First-principles data

crystal & symmetry & method & formation energy per atom [eV atom⁻¹] \\
\hline
monoclinic Ca$_{2}$La$_{2}$NiO$_{6}$(O$_{2}$) & No. 14 & r2SCAN meta-GGA & -2.67 \\
Mn11GaGe11BO36 & P1 & HSE06 hybrid DFT & -1.86 \\
orthorhombic HgZn$_{2}$Si$_{3}$As$_{6}$ & No. 43 & r2SCAN meta-GGA & -0.20 \\
Pd8B & Fm-3m & r2SCAN meta-GGA & -0.13 \\